Crystal  Space group  System  Theory  Remark  Result
4H-CSi  -  osmium incorporated on the silicon sublattice (OsSi), 4H polytype, charge +2, spin 1, on the quasi-cubic site of Si, about C3v symmetry, nucleus: Si with 4 C at 1.87 to 1.94 Å, 3.16 Å from the atom with the most spin, mean of 9 alike  DD-PBE0 on HSE06 geometries  -  net spin on the atom (in its Voronoi cell) 0.026 electrons
orthorhombic HfO<sub>2</sub>  Pca2<sub>1</sub>, no. 29  nitrogen incorporated on the oxygen sublattice next to nitrogen incorporated on the oxygen sublattice (NO–NO), charge +3, spin 1/2, on the O site with 3 Hf at a mean 2.10 Å and the O site with 4 Hf at a mean 2.18 Å, about C1 symmetry, nucleus: Hf with 5 O at 1.96 to 2.16 Å and 2 N at 2.24 to 2.40 Å, 2.4 Å from the atom with the most spin  HSE06  the electron may be partly the host's own  net spin on the atom (in its Voronoi cell) 0.051 electrons; net p spin on the atom (in its PAW sphere) 0.003 electrons; net d spin on the atom (in its PAW sphere) 0.041 electrons
monoclinic O<sub>2</sub>Zr  P2<sub>1</sub>/c, no. 14  niobium incorporated on the zirconium sublattice next to a native oxygen interstitial (Nb<sub>Zr</sub>–O<sub>i</sub>), charge -2, spin 1/2, about C1 symmetry, nucleus: Zr with 8 O at 2.08 to 2.52 Å, 3.39 Å from the atom with the most spin  HSE06  -  net spin on the atom (in its Voronoi cell) 0.004 electrons; net s spin on the atom (in its PAW sphere) 0.002 electrons; net d spin on the atom (in its PAW sphere) 0.003 electrons
Si  -  substitutional tellurium impurity next to fluorine at an interstitial site (Te<sub>Si</sub>–F<sub>i</sub>), charge 0, spin 1/2, about C3v symmetry, nucleus: Si with 3 Si at 2.34 Å and 1 Te at 2.61 Å, with the most spin, mean of 3 alike  HSE06  the cell is far too small for this state; sensitive to the k-mesh  net spin on the atom (in its Voronoi cell) 0.064 electrons; net s spin on the atom (in its PAW sphere) 0.001 electrons; net p spin on the atom (in its PAW sphere) 0.019 electrons; net d spin on the atom (in its PAW sphere) 0.001 electrons